{"compound": "Cu-Al compound Cu2Al3", "space_group": "P-3m1, #164", "system": "tin on the aluminum site (Sn(Al)) (11-fold site), dopant: Sn, 11.1%", "method": "r2SCAN+D3(BJ)", "DOS near EF (about ±0.4 eV) [states/eV per atom]": 0.296}